First-principles data

According to hybrid DFT (HSE06), orthorhombic ScIrGa2 [Cmcm] (-3% uniaxial strain parallel to [010]) has a V/N of 17 Å³/atom.
At the PET-MAD-S 1.6 (machine-learned potential) level, monoclinic Cs2KAc3Te6 [C2/m] shows an E_f of -1.7 eV/atom.
According to rVV10, rhombohedral NbSe2 [R-3m] (remark: without LO-TO splitting) has a highest phonon wavenumber at q = 0 (without LO–TO splitting) of 290 cm⁻¹.
According to TASK, tetragonal Ga2S2Te [I41md] has a theoretical lowest direct band-gap energy E_dir of 3.257 eV.